| Compound | Space group | Case | Functional | Remark | Result |
|---|---|---|---|---|---|
| Mg₃Zn₂CdO₆ | Pm, #6 | -0.8% uniaxial strain along [010] | r²SCAN | - | V/N 12.5 A^3/atom |
| Ge₂BiSbTe₅ | P1, #1 | P1 order with 33% unlike pairs | PBEsol+SOC | doubtful: it includes the strain energy of another functional's geometry | total energy with respect to the Cm-ordered phase -3.305 meV atom⁻¹ |